{"compound": "magnesium metastannate", "space_group": "#148", "system": "at the lattice parameters of MgTiO3", "method": "DFT (PBEsol)", "mean nearest-neighbour distance [Å]": 1.969, "mean Sn-site bond distance (CN = 6) [Å]": 2.042}
{"compound": "CrMoO6", "system": "2D sheet", "method": "DFT (PBEsol)", "mean nearest-neighbour distance [Å]": 1.695, "separation of the outermost nuclei along the surface normal [Å]": 5.980, "lattice parameter a [Å]": 3.532, "cell length b [Å]": 3.957, "mean Cr-site bond distance (CN = 5) [Å]": 1.816}
{"compound": "ZrReS3Te", "space_group": "#156", "system": "at the lattice parameters of MoReS3Te", "method": "PBE+D3(BJ)", "mean nearest-neighbour distance [Å]": 2.514, "mean Zr-site bond distance (CN = 6) [Å]": 2.714}
{"compound": "arsenic(III) selenide", "system": "2D sheet, ε = +2.4% along the shortest lattice translation, zero transverse strain", "method": "DFT (LDA)", "mean nearest-neighbour distance [Å]": 2.507, "separation of the outermost nuclei along the surface normal [Å]": 5.569, "shortest Se nearest-neighbour distance [Å]": 2.418, "longest Se–neighbour distance in the first coordination sphere [Å]": 2.987}